Task: estimate the PET-OMAD-S (machine-learned potential) result for LaSi2Ge3 (Imm2).
Answer: atomic volume 19 Å3/atom

Q: What does HSE06 hybrid DFT give for Mg2MnHf3Ir6 (Immm)?
A: The ΔH_f is -1.0 eV per atom.

Task: estimate the PET-OMat-S (machine-learned potential) result for orthorhombic Zr3CN2 (Immm) (remark: without LO-TO splitting).
Answer: highest Γ-point phonon frequency 565 cm-1

Task: estimate the AM05 result for orthorhombic Mo3Mn (Cmmm).
Answer: average DOS within approximately ±0.2 eV of the Fermi level 0.777 states/eV per atom, avg. Fermi velocity v_F 4.654 10⁵ m/s, spin polarisation in the vicinity of the Fermi level 24.15 % and max. atomic spin moment m_s 1.731 Bohr magnetons